DFT results

[mBEEF] Al2CoCuNi (P3m1, no. 156), (11-20)-oriented surface, 7.8 Å film (remark: doubtful: it includes the strain energy of another functional's geometry): γ_surf = 1.73 J m-2